Within r2SCAN, Ba5Sb3O (I4/mcm, No. 140) is found to have a B_0 of 29 GPa. Within r²SCAN+rVV10, La4O4Se2S (Amm2) is found to have a B_0 of 86 GPa. Y2PtGe (P21/m) was studied in r2SCAN, where its B_0 equals 95 GPa. Within r²SCAN+D4, Cd3Ag13 (Amm2, No. 38) is found to have a B_0 of 103 GPa. CuPt-ordered Ga0.5Al0.5As was studied in r2SCAN, where its B_0 equals 74 GPa. Within PBEsol, KCu4Se3 (P4/mmm) is found to have a B_0 of 47 GPa. Within r2SCAN, arsenopyrite-type FeAsTe is found to have a B_0 of 118 GPa. Pt2KS3 (R-3m, No. 166) was studied in r2SCAN, where its B_0 equals 37 GPa.